{"formula": "1L-NbOBr2 in the NbOI2-type phase", "case": "lowest form kept from a search in a 1×2 cell, on the polar form's lattice, space group Pm", "xc": "r²SCAN+rVV10", "remark": "not checked against measurements; only roughly relaxed, and may have returned to the polar or another known form", "E_rel (reference: polar structure) [meV per 8-atom cell]": 3.00, "magnitude of the electrostatic potential step across it [V]": 0.000, "vertical centre-to-centre distance between the highest and lowest atoms [Å]": 4.21}
{"formula": "1L-NbOCl2 in the NbOI2-type phase", "case": "at +2% biaxial strain, in a form with no polar shift, on the polar form's lattice", "xc": "DFT-PBEsol", "remark": "not checked against measurements", "E_rel (reference: polar structure) [meV per 8-atom cell]": 148.17}